First-principles data

ordered In0.2Ga0.8Sb (space group No. 44) was studied in r2SCAN meta-GGA, where its formation energy per atom equals -0.23 eV per atom.
Within mBEEF, V2WC3 (space group No. 38) (remark: doubtful: it includes the strain energy of another functional's geometry) is found to have a formation energy per atom of -0.08 eV per atom.
Within PET-OMAD-S (machine-learned potential), GaAl4As3Bi2 (space group No. 160) is found to have a formation energy per atom of -0.16 eV per atom.
Within GGA-PBEsol, Cu4CdCaO6 (space group No. 25) is found to have a formation energy per atom of -1.06 eV per atom.
GaLaOTe2 (space group No. 29) was studied in MACE-MPA-0 (machine-learned potential), where its formation energy per atom equals -1.66 eV per atom.
Within DFT-LDA, CaY3Pt4Cd2 (space group C2) (remark: doubtful: it includes the strain energy of another functional's geometry) is found to have a formation energy per atom of -0.94 eV per atom.
Within GAM, Ga5InBSb7 (space group No. 160) is found to have a formation energy per atom of 0.05 eV per atom.
ordered Ru2ZnSn0.5Ge0.5 (space group No. 123) was studied in SevenNet-l3i5 (machine-learned potential), where its formation energy per atom equals -0.09 eV per atom.
TiMoSb (space group I4mm) was studied in HSE06 hybrid DFT, where its formation energy per atom equals -0.21 eV per atom.
CoLaPoO6 (space group No. 149) was studied in GGA-PBEsol, where its formation energy per atom equals -1.66 eV per atom.
LiBSnO4 (space group I-4) was studied in r2SCAN meta-GGA, where its formation energy per atom equals -2.17 eV per atom.
Within r²SCAN+rVV10+SOC, SbAsSSe2 (space group No. 12) is found to have a formation energy per atom of -0.19 eV per atom.
Within RPA@r²SCAN, HfSeH2 (space group No. 160) is found to have a formation energy per atom of -0.81 eV per atom.
Within MACE-MPA-0 (machine-learned potential), SrAg3AlGa (space group P63/mmc) is found to have a formation energy per atom of -0.25 eV per atom.
Within GGA-PBEsol, Pb4SnS4Se (space group R-3m) is found to have a formation energy per atom of -0.53 eV per atom.
Sn3Si2Ge4C3 (space group No. 8) was studied in LAK (remark: doubtful: it includes the strain energy of another functional's geometry), where its formation energy per atom equals 0.43 eV per atom.